Computed values

Q: What does r2SCAN+rVV10 give for VZrS4 [C2/m]?
A: The Drude plasma energy ħΩ_p is 1.59 eV, the root-mean-square Fermi velocity is 2.70 ×10⁵ m/s, the product of electrical resistivity ρ and carrier mean free path λ is 56.0 ×10⁻¹⁶ Ω m², the ωp,min is 0.50 eV, the highest plasma frequency ωp in any direction is 2.12 eV and the resistivity–mean free path product along the best axis is 31.7 ×10⁻¹⁶ Ω m².

Task: estimate the r²SCAN result for Ca6Rh2Au [Immm].
Answer: Drude plasma energy ħΩ_p 2.36 eV, root-mean-square Fermi velocity 3.47 ×10⁵ m/s, product of electrical resistivity ρ and carrier mean free path λ 32.8 ×10⁻¹⁶ Ω m², ωp,min 2.12 eV, highest plasma frequency ωp in any direction 2.53 eV and resistivity–mean free path product along the best axis 29.4 ×10⁻¹⁶ Ω m²